First-principles data

| formula | symmetry | theory | polaronic hole mass [m₀] |
|---|---|---|---|
| Ag₂GeTeS₂ | Imm2 | r2SCAN+rVV10 and r2SCAN | 0.29 |